First-principles data

We ran DFT (PBEsol) on cubic perovskite SRO (under 5 GPa) and found that its a-axis lattice constant is 3.878 Å, its crystal density is 6.737 g/cm^3, its mean nearest-neighbour (NN) spacing is 2.100 Å, its minimum first-shell coordination distance d_min of O is 1.939 Å, its maximum first-shell bond length around oxygen is 1.939 Å and its volumetric change is -2.436 %. Experiment gives SrRuO3 (orthorhombic, Pnma) at ambient pressure a density of 6.484 g/cm³. We ran r2SCAN meta-GGA on trigonal Ge3SeTe2 in P-3m1, no. 164 and found that its a-axis lattice constant is 4.142 Å, its unit cell dimension c is 10.11 Å, its crystal density is 6.100 g/cm^3 and its mean nearest-neighbour (NN) spacing is 2.907 Å. When Zr2TiO6 in P-3m1 is calculated with r2SCAN meta-GGA, the a-axis lattice constant is 3.556 Å, the unit cell dimension c is 8.549 Å, the crystal density is 5.789 g/cm^3 and the mean nearest-neighbour (NN) spacing is 2.114 Å. When monoclinic Ta5Pt3Si8 in Pm, no. 6 ((001) in-plane biaxial strain of +2.25%) is calculated with r2SCAN meta-GGA, the a-axis lattice constant is 6.748 Å, the length of lattice vector b is 3.614 Å, the unit cell dimension c is 10.14 Å, the crystal density is 11.56 g/cm^3, the mean nearest-neighbour (NN) spacing is 2.477 Å and the minimum first-shell coordination distance d_min of Si is 2.336 Å. When CuPt-ordered Ga0.5Al0.5As (under uniaxial strain of +2.4% in the [0001] direction) is calculated with DFT (PBEsol), the a-axis lattice constant is 4.004 Å, the unit cell dimension c is 20.17 Å, the crystal density is 4.386 g/cm^3, the mean nearest-neighbour (NN) spacing is 2.468 Å, the minimum first-shell coordination distance d_min of Ga is 2.471 Å and the maximum first-shell bond length around gallium is 2.499 Å. When monoclinic ordered Ge0.5Si2.5N4 in Pm, no. 6 (under uniaxial strain of -0.75% in the [001] direction) is calculated with DFT (PBE), the a-axis lattice constant is 7.722 Å, the length of lattice vector b is 2.958 Å, the unit cell dimension c is 7.683 Å, the crystal density is 3.535 g/cm^3, the mean nearest-neighbour (NN) spacing is 1.747 Å and the minimum first-shell coordination distance d_min of Ge is 1.809 Å. We ran DFT (PBEsol) on orthorhombic HfZrNi2Al2 in Amm2, no. 38 ((001) in-plane biaxial strain of -2%) and found that its a-axis lattice constant is 6.723 Å, its length of lattice vector b is 11.59 Å, its unit cell dimension c is 6.945 Å, its crystal density is 8.120 g/cm^3, its mean nearest-neighbour (NN) spacing is 2.517 Å and its minimum first-shell coordination distance d_min of Zr is 2.628 Å. We ran r2SCAN meta-GGA on cubic Sn2ScTaO6 in Fm-3m, no. 225 (under 10 GPa) and found that its a-axis lattice constant is 7.977 Å, its crystal density is 7.318 g/cm^3, its mean nearest-neighbour (NN) spacing is 2.136 Å, its minimum first-shell coordination distance d_min of O is 1.955 Å, its maximum first-shell bond length around oxygen is 2.033 Å and its volumetric change is -5.035 %.